DFT results

NpRuSbH2 (Cmcm) by r²SCAN → site moments (Np) 3.39 μB, site moments (Ru) 0.10 μB, site moments (Sb) -0.05 μB
Sc2CoPtC (P4/mmm) by r²SCAN → site moments (Co) 1.31 μB, site moments (Pt) 0.14 μB, site moments (C) 0.04 μB
Cu2CoBr5 (Cm) by r2SCAN+U+rVV10 → site moments (Cu) -0.28 μB, site moments (Co) 2.56 μB
ZrRh2Pt8 (C2/m) by r²SCAN → site moments (Zr) -0.03 μB, site moments (Rh) 0.62 μB
LaMnRuSi2 (I-4m2) by r²SCAN → site moments (La) -0.07 μB, site moments (Mn) 3.12 μB, site moments (Ru) -0.13 μB, site moments (Si) -0.07 μB
PuSn2I6 (C2/m) by r2SCAN+rVV10 → site moments (Pu) 5.55 μB
Na2LaHgF8 (P-1) by r²SCAN → site moments (Hg) 0.33 μB
Cs2LaCeS4 (P2/m) by r2SCAN+rVV10 → site moments (Ce) 1.00 μB
La5Si2Te (I4/mcm) by r²SCAN → site moments (Si) -0.03 μB
Tl3Mn2VTe6 (C2/m) by r2SCAN+rVV10 → site moments (Mn) 4.15 μB, site moments (V) 2.31 μB
CeAcPa2O8 (I-4m2) by r²SCAN → site moments (Ce) 0.82 μB
RuIrZnGa (F-43m) by r²SCAN → site moments (Ru) 0.12 μB, site moments (Ir) 0.06 μB
RbNa3(O2)4 (I4/mmm) by r²SCAN → site moments (O) 0.33 μB
KCuMnCl6 (C2) by r2SCAN+U+rVV10 → site moments (Cu) 0.60 μB, site moments (Mn) 3.75 μB
MnScIrO6 (P-31c) by r2SCAN+U → site moments (Mn) 2.97 μB, site moments (Ir) -0.81 μB, site moments (O) -0.20 μB
Ce8CrS17 (C2/m) by r²SCAN → site moments (Cr) 2.61 μB
Mn2Fe5SiB2 (P4/mbm) by r²SCAN → site moments (Mn) 3.51 μB
Cs2LiNiCl6 (P-3m1) by r2SCAN+U+rVV10 → site moments (Ni) 1.34 μB, site moments (Cl) -0.05 μB
Sr2CoRhO6 (C2/m) by r2SCAN+U → site moments (Co) 2.89 μB, site moments (Rh) 1.04 μB
CoPd3Pt4 (I4/mmm) by r²SCAN → site moments (Co) 2.34 μB, site moments (Pt) 0.38 μB
K2UBrCl6 (P1) by r2SCAN+U → site moments (U) 1.12 μB
VFe3Ga (Cmcm) by r²SCAN → site moments (V) -1.32 μB
TiFe2Co3 (Cmmm) by r²SCAN → site moments (Ti) -0.32 μB
SrCo(SeO4)2 (R-3) by r2SCAN+U → site moments (Co) 2.65 μB